{"compound": "a-InGaZnO (In:Ga:Zn = 1:1:2)", "system": "Zn atom (bonded to 4 O at 1.93 to 2.03 Å), defect-free, melt-quenched sample 1", "method": "HSE06 on r2SCAN geometries", "remark": "such values missed their lab check; a learned potential made the glass", "⁶⁷Zn quadrupole coupling constant (C_Q) [MHz]": 13.7}
{"compound": "a-In-Zn-O (cation ratio In:Zn = 1:3)", "system": "Zn atom (bonded to 4 O at 1.90 to 2.05 Å) (the higher in coupling of 2 such), defect-free, melt-quenched sample 3", "method": "HSE06 on r2SCAN geometries", "remark": "such values missed their lab check; a learned potential made the glass; the sign means little, as η is near 1", "⁶⁷Zn quadrupole coupling constant (C_Q) [MHz]": -16.9}